DFT results

According to r²SCAN, Al substituting for Si at the (111) twin boundary in MnP-type NiSi (2.63 solute atoms per nm²) (remark: the solute's site lies off the boundary plane) has a closest Al-Ni approach of 2.37 angstrom, a closest Al-Si approach of 2.65 angstrom, a net Bader charge of the Al solute atom of 1.97 e and a solute-induced expansion normal to the boundary (relative to the clean boundary) of 0.01 angstrom.